crystal  space group  case  functional  remark  result
MoMnSi2  No. 4  with the lattice vectors of MnMoGe2  DFT-PBE  -  mean distance to the nearest neighbour 2.473 Å; mean distance from the Si site to its 13 nearest neighbours 2.825 Å
BaHg2Si2Se7  Pc  -  PET-MAD-S 1.6 (machine-learned potential)  without LO-TO splitting  top optical phonon 464 cm-1